{"formula": "TiWC₂", "sg": "P6₃/mmc, no. 194", "xc": "r2SCAN", "ΔEf [eV/atom]": -0.6}